Simulation summary

[r2SCAN meta-GGA] monoclinic Y4TeSe3F4 (No. 8): average nearest-neighbor distance around Se (CN = 4) = 2.854 Å, average nearest-neighbor distance around Te (CN = 4) = 3.009 Å
[r2SCAN meta-GGA] monoclinic Zn3SSe2 (No. 9): average nearest-neighbor distance around Se (CN = 4) = 2.448 Å
[r2SCAN meta-GGA] orthorhombic ordered Mg0.5Zn0.5Se0.5S0.5 (No. 33): average nearest-neighbor distance around Se (CN = 4) = 2.518 Å
[r2SCAN meta-GGA] monoclinic ordered Lu2S2Te0.5Se0.5 (No. 12): average nearest-neighbor distance around Se (CN = 4) = 2.859 Å, average nearest-neighbor distance around Te (CN = 4) = 2.945 Å
[r2SCAN meta-GGA] monoclinic Y2TeSeF2 (No. 12): average nearest-neighbor distance around Se (CN = 4) = 2.864 Å, average nearest-neighbor distance around Te (CN = 4) = 3.017 Å
[HSE06 hybrid DFT] monoclinic ordered Mg0.2Zn0.8Se0.4S0.2Te0.4 (No. 8): average nearest-neighbor distance around Se (CN = 4) = 2.507 Å, average nearest-neighbor distance around S (CN = 4) = 2.419 Å
[r2SCAN meta-GGA] monoclinic Li2CdSiSeSTe2 (No. 8): average nearest-neighbor distance around Se (CN = 4) = 2.542 Å, average nearest-neighbor distance around S (CN = 4) = 2.418 Å
[r2SCAN meta-GGA] monoclinic Ag2ZnSiS2TeSe (No. 8): average nearest-neighbor distance around Se (CN = 4) = 2.521 Å, average nearest-neighbor distance around Te (CN = 4) = 2.686 Å
[HSE06 hybrid DFT] monoclinic ordered Sc2Te2.5Se0.5 (No. 5): average nearest-neighbor distance around Se (CN = 4) = 2.751 Å, average nearest-neighbor distance around Te (CN = 4) = 2.913 Å
[r2SCAN meta-GGA] YInSe2S (Cc): average nearest-neighbor distance around Se (CN = 4) = 2.820 Å, average nearest-neighbor distance around S (CN = 4) = 2.753 Å
[r2SCAN meta-GGA] monoclinic ordered TlCu3Se1.5S0.5 (No. 8): average nearest-neighbor distance around Se (CN = 4) = 2.451 Å, average nearest-neighbor distance around S (CN = 4) = 2.329 Å
[r2SCAN meta-GGA] monoclinic Mg2Zn4S2TeSe3 (No. 5): average nearest-neighbor distance around Se (CN = 4) = 2.495 Å, average nearest-neighbor distance around Te (CN = 4) = 2.596 Å
[r2SCAN meta-GGA] monoclinic Cu2HgSiSSe3 (No. 8): average nearest-neighbor distance around Se (CN = 4) = 2.457 Å
[r²SCAN+D3(BJ)] monoclinic SiSe2F5 (No. 12): average nearest-neighbor distance around Se (CN = 4) = 2.519 Å
[HSE06 hybrid DFT] monoclinic ordered Cu2SiS2Te0.5Se0.5 (No. 8): average nearest-neighbor distance around Se (CN = 4) = 2.478 Å, average nearest-neighbor distance around Te (CN = 4) = 2.575 Å
[r2SCAN meta-GGA] monoclinic AgHg2GaSeS3 (No. 8): average nearest-neighbor distance around Se (CN = 4) = 2.602 Å, average nearest-neighbor distance around S (CN = 4) = 2.499 Å
[HSE06 hybrid DFT] triclinic ordered Mg0.2Cd0.8Se0.8S0.2 (No. 1): average nearest-neighbor distance around Se (CN = 4) = 2.642 Å